[r²SCAN] Ti₅₆Co₄₄ amorphous alloy (remark: a learned potential made the glass; this method failed its lab check): lattice thermal conductivity at 300 K = 0.90 W/mK
[r²SCAN] amorphous Fe65Co17Nb13Zr5 (remark: a learned potential made the glass; some cells are partly ordered; this method failed its lab check): lattice thermal conductivity at 300 K = 0.85 W/mK
[r²SCAN] Fe₇₂Cu₅B₂₃ amorphous alloy (remark: a learned potential made the glass; this method failed its lab check): lattice thermal conductivity at 300 K = 0.89 W/mK
[r²SCAN] amorphous Co52Fe36B12 (remark: a learned potential made the glass; this method failed its lab check): lattice thermal conductivity at 300 K = 0.97 W/mK
[r²SCAN] Fe₆₇Co₁₇W₅P₁₁ amorphous alloy (remark: a learned potential made the glass; some cells are partly ordered; this method failed its lab check): lattice thermal conductivity at 300 K = 0.83 W/mK
[r²SCAN] Fe₇₀Ni₅B₂₅ amorphous alloy (remark: a learned potential made the glass; this method failed its lab check): lattice thermal conductivity at 300 K = 0.92 W/mK
[r²SCAN] amorphous Fe68Si18B14 (remark: a learned potential made the glass; this method failed its lab check): lattice thermal conductivity at 300 K = 0.86 W/mK
[r²SCAN] Fe₄₂Co₃₄B₂₄ amorphous alloy (remark: a learned potential made the glass; this method failed its lab check): lattice thermal conductivity at 300 K = 0.93 W/mK
[r²SCAN] amorphous Co77B18Ta5 (remark: a learned potential made the glass; this method failed its lab check): lattice thermal conductivity at 300 K = 0.84 W/mK
[r²SCAN] Co₆₄B₂₇P₉ amorphous alloy (remark: a learned potential made the glass; this method failed its lab check): lattice thermal conductivity at 300 K = 0.85 W/mK
[r²SCAN] Ta₆₁Co₂₂Al₉Si₈ amorphous alloy (remark: a learned potential made the glass; some cells are partly ordered; this method failed its lab check): lattice thermal conductivity at 300 K = 0.46 W/mK
[r²SCAN] Fe₆₇Zr₁₅Cu₆Si₁₂ amorphous alloy (remark: a learned potential made the glass; some cells are partly ordered; this method failed its lab check): lattice thermal conductivity at 300 K = 0.75 W/mK
[r²SCAN] Fe₅₉Co₂₁Hf₂₀ amorphous alloy (remark: a learned potential made the glass; this method failed its lab check): lattice thermal conductivity at 300 K = 0.60 W/mK
[r²SCAN] Co₅₁Fe₂₉B₂₀ amorphous alloy (remark: a learned potential made the glass; this method failed its lab check): lattice thermal conductivity at 300 K = 0.91 W/mK
[r²SCAN] Fe₅₃Cr₁₈Zr₉P₂₀ amorphous alloy (remark: a learned potential made the glass; this method failed its lab check): lattice thermal conductivity at 300 K = 0.73 W/mK
[r²SCAN] W₅₆Co₃₉Si₅ amorphous alloy (remark: a learned potential made the glass; some cells are partly ordered; this method failed its lab check): lattice thermal conductivity at 300 K = 0.52 W/mK